Computed values

We ran r2SCAN on a ScHfRuCo(110) slab [P4mm] (4.5 Å thick layer) (remark: doubtful) and found that its work function is 3.74 eV. We ran r2SCAN on a BaAgSi(100) slab [Immm] (8.9 Å thick layer) and found that its work function is 3.07 eV. When a ZrTiMn4(10-10) slab [P-3m1] (8.3 Å thick layer) is calculated with PBEsol, the work function is 3.67 eV. We ran PBEsol on a NdCo2As2(101) slab [I4/mmm] (7.4 Å thick layer) and found that its work function is 4.44 eV.